Calculated properties

Crystal & Space group & Case & Functional & V/N [A^3/atom] \\
\hline
ordered PbZr$_{0.5}$Ti$_{0.5}$O$_{3}$ & Cm & - & BLYP & 14.9 \\
TiTaNbC3 & I4mm & +1.6% biaxial strain in the (001) plane & DFT (LDA) & 10.8 \\
MgInB$_{2}$C$_{2}$ & Pmm2 & - & PET-MAD-S 1.6 (machine-learned potential) & 11.6 \\
ordered GaP$_{0.5}$As$_{0.5}$ & Ima2 & - & DFT-PBEsol & 21.3 \\
MnCoPdNi & Pmmm & -1% (001) biaxial strain & MACE-MPA-0 (machine-learned potential) & 12.7 \\
SnC & Fm-3m & - & MS2 & 13.2 \\
Mn$_{3}$AlC & Pm$\bar{3}$m & at 2.5 gigapascals & RPBE & 11.1 \\
ordered Sn$_{0.125}$Ge$_{0.25}$Si$_{0.625}$ & R3m & - & SevenNet-0 (machine-learned potential) & 22.7 \\
NbTaC & R3m & - & SevenNet-0 (machine-learned potential) & 14.2 \\
Mo3ReS8 & No. 44 & (001) plane strained biaxially by +1% & DFT (LDA) & 17.0 \\
ordered Sn$_{2.25}$Si$_{0.75}$O$_{4}$ & C222 & -1.5% (001) biaxial strain & PET-MAD-S 1.6 (machine-learned potential) & 14.0 \\
WMoCo6 & P-6m2 & - & EAM (force field) & 12.2 \\